rubidium aluminate (I-42d, no. 122), (1 1 0) surface, 4.0-Å-thick slab by r²SCAN => CBM depth below vacuum 1.6 eV
NiSiSe (Pca21, no. 29), (0 1 0) surface, 11.4-Å-thick slab by r²SCAN+rVV10 => CBM depth below vacuum 5.1 eV
YSc2N3 (P4/nmm), (100) surface, 6.5 Å film by GGA-PBEsol => CBM depth below vacuum 2.3 eV
Mo2SSe2Te, Sb_Te in a sheet, x_Sb = 25% by TASK (remark: doubtful) => CBM depth below vacuum 5.0 eV
In3Ga2P4Sb (R3m, no. 160), (11-20) surface, 4.1-Å-thick slab by HSE => CBM depth below vacuum 3.5 eV
Lu2MoO6 (I-42m), (101) surface, 15.4 Å film by HSE => CBM depth below vacuum 2.9 eV
cadmium germanium nitride (I-42d, no. 122), (1 1 0) surface, 5.2-Å-thick slab by GGA-PBEsol => CBM depth below vacuum 4.5 eV
Ba2NiB2O6 (C2/m, no. 12), (0 1 0) surface, 7.9-Å-thick slab by GGA-PBEsol => CBM depth below vacuum 4.3 eV
Ca2ZnO3 (Immm), (100) surface, 9.7 Å film by r²SCAN => CBM depth below vacuum 1.9 eV
Li2Nb2Se3S (P3m1), (11-20) surface, 6.9 Å film by GGA-PBEsol => CBM depth below vacuum 4.0 eV
Mg2CdTe3 (Cc), (010) surface, 6.8 Å film by HISS => CBM depth below vacuum 3.3 eV
Rb2Te5 (C2/m, no. 12), (0 0 1) surface, 15.3-Å-thick slab by HSE => CBM depth below vacuum 2.7 eV
Mo3Re2S7Te3 (Cm, no. 8), atomically thin sheet, number of layers: 1 by r²SCAN+D3(BJ) (remark: doubtful) => CBM depth below vacuum 4.9 eV
In2PAs (Pca21, no. 29), (1 1 0) surface, 10.3-Å-thick slab by r²SCAN+rVV10 => CBM depth below vacuum 4.5 eV
wolframite-type magnesium molybdate (P2/c, no. 13), (0 0 1) surface, 7.3-Å-thick slab by LDA => CBM depth below vacuum 5.0 eV
TlCuTiTe3 (P21/m, no. 11), (0 1 0) surface, 3.9-Å-thick slab by HSE => CBM depth below vacuum 4.1 eV
CrGaSe3 (P21/m, no. 11), atomically thin sheet, 2 layers thick by r²SCAN+rVV10 => CBM depth below vacuum 4.8 eV
Cu2GeO3 (Cc, no. 9), (0 1 0) surface, 5.3-Å-thick slab by vdW-DF2 => CBM depth below vacuum 5.1 eV
MgZrN2 (I41/amd, no. 141), (1 1 0) surface, 11.0-Å-thick slab by r²SCAN => CBM depth below vacuum 2.7 eV
Rb2VF2Br4 (I4/mmm, no. 139), (1 0 0) surface, 11.2-Å-thick slab by GGA-PBEsol => CBM depth below vacuum 5.5 eV
Li2RaSnSe4 (I-42m, no. 121), (1 0 0) surface, 10.7-Å-thick slab by SCAN => CBM depth below vacuum 3.9 eV
ZrTiAs2Te2 (Imm2, no. 44), (1 0 0) surface, 3.6-Å-thick slab by LDA => CBM depth below vacuum 4.5 eV
InGa3Al2N6 (P31m, no. 157), (10-10) surface, 9.6-Å-thick slab by MVS => CBM depth below vacuum 3.6 eV
scheelite-type potassium tetraoxotechnetate(VII), (0 0 1) surface, 12.6-Å-thick slab by GGA-PBEsol => CBM depth below vacuum 4.3 eV
WSTe (Pmma, no. 51), atomically thin sheet, 2 layers thick by HSE06+D3 => CBM depth below vacuum 3.6 eV
LaAuAsH (P3m1, no. 156), (11-20) surface, 8.7-Å-thick slab by r²SCAN => CBM depth below vacuum 3.5 eV
ScGe2Sb3Te8 (Cm, no. 8), atomically thin sheet, number of layers: 1 by rVV10 (remark: doubtful) => CBM depth below vacuum 4.7 eV
antifluorite rubidium(I) oxide, (1 1 0) surface, 14.2-Å-thick slab by r²SCAN+SOC => CBM depth below vacuum 1.0 eV
MgInBr3 (Pnma, no. 62), (0 1 0) surface, 3.9-Å-thick slab by HSEsol => CBM depth below vacuum 2.5 eV
ThOI2 (R3m), sheet, 4 layers by r²SCAN+D3(BJ)-ATM => CBM depth below vacuum 4.1 eV
SrCa8Bi6 (R-3), (10-11) surface, 14.8 Å film by r²SCAN => CBM depth below vacuum 2.6 eV
Y2NiF8 (C2/m, no. 12), (1 1 0) surface, 5.5-Å-thick slab by GGA-PBEsol => CBM depth below vacuum 3.4 eV